DFT results

We ran r2SCAN+rVV10 on a C atom (bonded to 3 H and C; one of 2 alike) of intact adsorbed acetylacetone (enol) on Ir(111) surface with a 1/4 ML (2×2) oxygen overlayer in fcc hollow sites (0.98 nm⁻² coverage) (remark: a bond of the surface opens) and found that its bond length C-H is 1.09 Å, its bond length C-C is 1.52 Å and its height above the adsorbate-free surface's top heavy atom is 2.8 Å.
We ran DFT-r2SCAN on a $\mathrm{C_{O}}$-$\mathrm{H_{i}}$ pair in baddeleyite-type HfO$_2$ (4-fold Hf-coordinated O site, mean distance 2.20 Å, total magnetic moment 1 μB for q = 0 and 0 μB for q = -1, metastable configuration for q = 0) (remark: one charge is never the lowest (negative U); such energies were too low in their lab check) and found that its vertical emission energy if radiative (electron capture at charge 0) is 1.66 eV and its vertical photoionization energy (electron release from charge -1) is 3.63 eV.
We ran ωB97X-D3(BJ) on gaseous HfMeCl3⁺ (doublet, cation of: trichloro(methyl)hafnium) and found that its Hf-C distance is 2.500 Å, its Hf-Cl distance (center to ligand) is 2.272 Å, its smallest C-Hf-Cl angle is 104 degrees, its largest C-Hf-Cl angle is 105 degrees and its Cl-Hf-Cl angle is 114 degrees.
We ran harmonic transition-state theory on rev-vdW-DF2 on NiHCl* → NiCl* + H* on Al/Ni-terminated NiAl(110) (remark: this method missed its lab check on barriers) and found that its log10 of the forward rate constant in s⁻¹ (200 °C) is 10.4, its log10 of the forward rate constant in s⁻¹ (300 °C) is 10.9, its log10 of the forward rate constant in s⁻¹ (400 °C) is 11.3 and its log10 of the backward rate constant in s⁻¹ (300 °C, per site at unit coverages) is 11.5.
When the reaction O-H* + MoOCl4 → O-MoOCl3* + HCl at a full inhibitor layer of (dimethylamino)trimethylsilane (bound by SiMe3(NMe2) + H* → SiC3H9* + C2H7N; 2.8 per nm²) on amorphous SiO$_2$ with 4.1 OH per 100 Å² of surface (1.45 nm² periodic slab, gas held at 10 Pa) is calculated with transition-state theory on r2SCAN+rVV10 (remark: not checked against measurements; one patch of a glass that a learned potential made; the slab has a lower form; with estimated vibrations), the log10 of the net rate per site in s⁻¹, ignoring competing reactions (250 °C) is -17.6, the log10 of the net rate per site in s⁻¹, ignoring competing reactions (400 °C) is -13.9 and the log10 of the net rate per site in s⁻¹, ignoring competing reactions (550 °C) is -11.5.
When the aqueous conversion of [Ga(C2H7NO)(C2H8NO)(OH)(H2O)2]³⁺ (octahedral, singlet, ligand bound by 2 alcohol OH and 1 amine N, protonated at amine N and coordinated alcohol O ×2) to [Ga(C2H8NO)2(OH)2(H2O)2]³⁺ (octahedral, singlet, ligand bound by 2 alcohol OH, protonated at amine N ×2 and coordinated alcohol O ×2) (balanced by liquid water; ligand, in any protonation state: ethanolamine) is calculated with ωB97M-V/SMD//B3LYP-D4 with no outer waters (remark: not checked against measurements), the standard Gibbs energy change at 25 °C is 23.6 kJ/mol.
When the gas-phase dissociation Ti(NH2)(NMe2)2⁻ → Ti(NMe2)2⁻ + NH2 is calculated with ωB97M-V//ωB97X-D3(BJ) (remark: not checked against measurements; a ground state's spin is unsure; the ion is at best metastable), the dissociation energy at 0 K is 3.71 eV.
We ran LAK ΔSCF on r2SCAN geometries on an O atom (neighbours Ga at 1.84 Å (which has 4 O), Ga at 1.85 Å (4 O), Ga at 1.88 Å (4 O); 3.72 Å from the defect) at an O vacancy holding one H (charge +1; as H on metal; the missing O was bonded to 3 Ga; nearest metals Ga at 1.7 Å, Ga at 1.9 Å, Ga at 2.1 Å, Ga at 3.3 Å and Ga at 3.4 Å) in Ga$_2$O$_3$ in the amorphous phase (remark: not checked against measurements; a learned potential made the glass; without the cell's charged background, about 0.2 eV higher per unit of positive charge) and found that its core-level O 1s binding-energy shift (relative to its element's mean in the defect-free film) is 0.64 eV.
When an O atom (neighbours Ga at 1.80 Å (which has 3 O), Zn at 2.20 Å (5 O), In at 2.22 Å (5 O), In at 2.40 Å (6 O); 2.51 Å from the defect) at an O vacancy (charge +2; the missing O was bonded to 2 In, 1 Ga and 1 Zn; nearest metals Ga at 2.2 Å, In at 2.3 Å, In at 2.6 Å, Zn at 3.7 Å and Zn at 3.7 Å) in amorphous InGaZnO$_4$ with a low mass density of 5.53 g cm⁻³ is calculated with LAK ΔSCF on r2SCAN geometries (remark: not checked against measurements; a learned potential made the glass; includes a lasting rearrangement of the glass; without the cell's charged background, about 0.2 eV higher per unit of positive charge), the core-level O 1s binding-energy shift (relative to its element's mean in the defect-free film) is 0.63 eV.
When the reaction Mo(C6H6)* → Mo* + C6H6* on Mo(110) precovered with 10.7 O per nm² (1.12 nm² cell) is calculated with RPBE//rev-vdW-DF2 (remark: the layer has a lower arrangement that the search missed; only an estimate, as no saddle converged), the activation barrier from the adsorbed reactant is 2.08 eV.
When MoCl$_5$ on unpassivated Cu$_2$O(111) (adsorbed without dissociation, 0.81/nm²) is calculated with RPBE-D3//r2SCAN+rVV10 (remark: not checked against measurements; partly dissociated, with a bond stretched by over 18%; the gap nearly closes, so it's sensitive to the cell and method; distant slab atoms move, so it may depend on the cell's size; the surface is metastable, as it has a lower form; at best metastable, as a reacted form is lower in r2SCAN+rVV10), the adsorption energy (negative if bound) is -4.28 eV.
We ran a collision-limit estimate on CCSD(T)//PBE0-D3(BJ) on the gas-phase reaction TaMeF4 → TaF4 + Me (remark: not checked against measurements) and found that its log10 of an upper bound on the high-pressure rate constant in s⁻¹ (200 °C) is -13.9, its log10 of an upper bound on the high-pressure rate constant in s⁻¹ (300 °C) is -8.3 and its log10 of an upper bound on the high-pressure rate constant in s⁻¹ (400 °C) is -4.4.
When the gas-phase reaction V(OiPr)4 + H2O → V(OH)(OiPr)3 + iPrOH is calculated with ωB97M-V//PBE0-D3(BJ) (remark: not checked against measurements; the saddle lies below the separated products; the barrier from the reactants' complex may be much higher), the activation enthalpy at 298 K (one step, from separated reactants) is 15.5 kJ/mol, the Gibbs energy of activation at 298 K and 1 bar (one step, from separated reactants) is 65 kJ/mol, the Gibbs energy of activation at 500 K and 1 bar (one step, from separated reactants) is 98 kJ/mol and the Gibbs energy of activation at 700 K and 1 bar (one step, from separated reactants) is 130 kJ/mol.
When the gas-phase ion-pair formation e⁻ + Mo(NtBu)Me2 → MoMe2⁻ + NtBu⁺ (rearranged) + e⁻ is calculated with r2SCAN-D4//ωB97X-D3(BJ) (remark: not checked against measurements; a ground state's spin is unsure), the thermochemical threshold energy at 0 K is 9.88 eV.
When the band of the rock of NH2 bonded to Si (the lower in wavenumber of 2 such; one mode per cell) at the reacting site after the step N-H* + HfCp(NMe2)3 → N-Hf(C5H5)(NMe2)2* + HNMe2 on β-Si$_3$N$_4$(0001) with 6.0 NH$_2$/nm² and 6.0 NH/nm² (cell area 1.5 nm²) is calculated with r2SCAN+rVV10 (remark: such values missed their lab check in r2SCAN+rVV10; the product may have lower forms; less sure, as it couples to atoms that were held), the harmonic wavenumber is 851 cm-1 and the harmonic wavenumber with D in place of H is 647 cm-1.
When NH$_3$ adsorbed on silicon (100)-(2×1) terminated with one Br per dimer atom (adsorbed without dissociation, 0.85/nm²) is calculated with HSE06-D3//r2SCAN+rVV10 (remark: not checked against measurements), the adsorption energy (negative if bound) is -0.18 eV.
When the C54 TiSi2(001) / about 5 Å of melt-quenched TaN / C54 TiSi2(001) junction (the lowest in energy of 3 small samples, listed from the bottom up, close-packed rows parallel, with a the shortest axis and c the longest) is calculated with r2SCAN + Landauer transport (remark: this method missed its lab check on sharp joins of pure metals; a learned potential made the glass; the film is partly ordered; the film has reacted with the leads), the specific resistance is 4.24 fΩ m², the mean electron reflection probability is 69.6 % and the Landauer conductance per area is 0.1640 ×10¹⁵ S/m².
We ran DFT-r2SCAN on an In atom (neighbours O at 2.11, 2.12, 2.22, 2.35 and 2.37 Å; H at 1.94 Å; nearest metal In at 3.29 Å; 1.94 Å from the defect) at an O vacancy holding one H (charge +1; as H on metal; the missing O was bonded to 3 In; nearest metals In at 1.9 Å, In at 2.2 Å, In at 2.8 Å, In at 3.3 Å and In at 3.6 Å) in a-InGaZnO (In:Ga:Zn = 10:1:1) (remark: such values missed their lab check, which had only other elements; a learned potential made the glass) and found that its quadrupole coupling C_Q of ¹¹⁵In is -107 MHz and its field-gradient asymmetry η is 0.68.
We ran rev-vdW-DF2 on an ordered monolayer of the phosphonic acid C8H19O3P (R-PO(OH)2 → RPO3H* + ½ H2, R = octyl) on pristine (111) facet of Ag (molecular coverage 3.47 nm⁻², 1 per periodic cell) and found that its number of gauche bonds in the tails is 0 per cell, its mean number of bonds to the surface is 3 per molecule and its mean bond length from the molecule's O to the surface's Ag is 2.40 Å.
When the gas-phase dissociative electron attachment e⁻ + Ge(CH2SiMe3)Cl3 → GeCl3⁻ + CH2SiMe3 is calculated with B2GP-PLYP-D3(BJ)//ωB97X-D3(BJ) (remark: not checked against measurements), the thermochemical threshold energy at 0 K is -0.34 eV.
We ran r2SCAN+rVV10 on r2SCAN geometries on decohesion between adjacent (100) planes in TiSi$_2$ (Fddd) (structure type C54, axis convention c > a > b, cut across a 0.62 Å interlayer gap, each face ending in Si atoms) (remark: not checked against measurements; r2SCAN probably overstates the clean faces' magnetism) and found that its relaxed work of separation (both faces together, in the 1×1 cell) is 4.32 J/m², its rigid work of separation (both faces together, unrelaxed) is 4.63 J/m² and its peak traction (in rigid separation, estimated at r2SCAN's peak opening) is 27.2 GPa.
When B migration by the interstitial mechanism in Ti2AlC (P63/mmc) (in the fastest direction, within the (001) plane, under 1 bar each of B2H6 and H2, as if the solution stayed dilute and no compound formed) is calculated with r2SCAN + harmonic transition-state theory (remark: not checked against measurements; beyond the dilute limit, so only a formal value), the log10 of the permeability in atoms/(m s) (100 °C) is 11.1, the log10 of the permeability in atoms/(m s) (400 °C) is 18.6 and the log10 of the permeability in atoms/(m s) (800 °C) is 22.3.
When the surface reaction RhO(CH$_2$CHCH$_2$)_ads → Rh(CH$_2$CHCH$_2$)_ads + O_ads on single-crystal Rh(211) is calculated with RPBE//rev-vdW-DF2 (remark: this method puts whole depositions too far uphill), the reaction energy (each species adsorbed separately) is -0.34 eV.
We ran PBE0-D3(BJ)//ωB97X-D3(BJ) on the gas-phase reaction HfCpCl3 + cyclo[CH2SiH2CH2SiH2] → Hf(CH2SiH2CH2SiH2(cyclo[CHCHCHCHCH]))Cl3 (second reactant: a molecular model of a carbosilane ring of two Si; surface modeled: a low-k organosilicate) (remark: not checked against measurements; the new group bends back onto the metal, which a surface may not allow) and found that its reaction enthalpy at 298 K is 66.8 kJ/mol.